DFT results

According to PBEsol, the neutral B interstitial in NZr (I4/mmm) (32-atom supercell at +1.6% (001) epitaxial strain) has a mean density of states in a window of roughly ±0.4 eV centred on EF of 0.295 states/eV per atom.

According to RS-DDH, 3R-AgInO2 has a computed largest gap near EF of 1.917 eV and a computed gap between the highest occupied and lowest unoccupied levels of 1.917 eV. As measured, AgInO2 (R-3m) has a band gap of 2.0 eV.

At the r²SCAN level, CuTa(101) surface (P4/nmm) (t_film = 10.4 Å) shows a vacuum work function of 4.55 eV.

At the GAM level, C substituting for N (next to 3 Hf and 3 Mo) in HfZr2MoN4 (P3m1) (1 in 16) shows a ΔE_sub of 0.34 eV.

At the BEEF-vdW level, CoIrZr2 (Cmcm) shows a mean density of states in a window of roughly ±0.4 eV centred on EF of 0.651 states/eV per atom.

At the HISS+SOC level, BiLi9Sb2(001) surface (Immm) (t_film = 13.9 Å) shows a computed band gap Eg of 1.18 eV.

At the PBEsol level, C6NaSc7 (P1) (pair in the close arrangement) (remark: doubtful) shows an E_int of the pair (< 0 for attraction) of 0.338 eV.

At the PBEsol level, a (001) film of ordered ScTa0.5Nb0.5Ge (approximately 15 Å thick, with Zr on the outermost Sc sites) shows a vacuum work function of 2.99 eV.